Simulation summary

Calculations on interstitial vanadium inside the layer in free-standing monolayer 2H-MoS2 with rev-vdW-DF2 (remark: the same atoms are lower as another defect; not checked against measurements) yield a binding energy of the free neutral atom to the sheet (positive if bound) of 2.04 eV.